Simulation summary

crystal; space group; system; theory; remark; computed band gap [eV]; experimental value
rhombohedral GeSnN2; #166; pressure: 7.5 GPa; r2SCAN+rVV10; -; 0.00; -
triclinic NaLiLa2Ti4O12; #1; -; HSE06; -; 3.81; -
tetragonal Sr2ZrSnO6; #87; -1.6% [001] uniaxial strain; HSE06@PBE; -; 6.15; -
orthorhombic AlB5N4P2; #38; pressure: 4.5 GPa; HSE06@PBE; -; 1.16; -
hexagonal WSTe; #187; -; HSEsol; doubtful: the step to a band edge, which was taken from another method's bands, may not hold here; 0.00; -
trigonal TiSiC2; #156; in the unit cell of HfSiC2; LAK; -; 1.34; -
orthorhombic SiGe; #44; -2% (001) biaxial strain; SCAN; doubtful: the gap is so narrow that the bands may be crossed or inverted; 0.12; Si0.5Ge0.5 (alloy, amorphous): optical gap = 1.45 eV (film, hydrogenated a-Si,Ge:H, about 50 at.% Ge, glow discharge, Tauc plot)
GeBiSbTe4; -; sheet, +1% biaxial strain in its plane; PBE0@PBE; -; 1.25; -